Calculated properties

When a Cd-on-Ge substitution in GeSi3 (#115) (ordered phase of the alloy) is calculated with DFT (r2SCAN) (remark: may be far off, from a poor partition), the Bader charge of the Cd atom (defect charge -1) is -0.02 e and the Bader charge of the Cd atom (defect charge -2) is -0.04 e.